DFT results

Compound, Space group, Case, Theory, Remark, top zone-centre optical mode [cm^-1]
6H-CdI2, P-3m1, under biaxial strain of +3% in the (0001) plane, PBE+D3(BJ), without LO-TO splitting, 136